compound & symmetry & functional & resistivity–mean free path product along the worst axis [×10⁻¹⁶ Ω m²] \\
\hline
Ba$_2$Zn$_6$Ge$_3$ & No. 189 & r²SCAN & 78.4 \\